Formula & Case & Method & Remark & Result \\
\hline
a free-standing (110) film of 8 cation layers cut from monoclinic (P21/c) HfO2 & bare & r²SCAN+rVV10 & not checked against measurements & ECN of cation layer 1 from each surface, averaged over the two sides 5.3; ECN of cation layer 2 from each surface, averaged over the two sides 6.5; ECN of cation layer 3 from each surface, averaged over the two sides 6.7; ECN of cation layer 4 from each surface, averaged over the two sides 6.7 \\
freestanding (111)-oriented film of cubic ZrO$_{2}$ (P-43m, 5 cation layers thick) & at -1.5% biaxial strain, bare, held to its symmetry & r²SCAN+rVV10 & not checked against measurements; keeps its phase only while its symmetry is held & eff. coordination no., cation layer 1 from the positive-polarization side 6.6; eff. coordination no., cation layer 2 from the positive-polarization side 7.5; eff. coordination no., cation layer 3 from the positive-polarization side 7.4; eff. coordination no., cation layer 4 from the positive-polarization side 7.4; eff. coordination no., cation layer 5 from the positive-polarization side 6.6 \\